First-principles data

With r2SCAN, we obtain for LaNiGe in P-6m2, hexagonal (element: Ni) an average Ni 2p3/2 screening shift of -0.18 eV.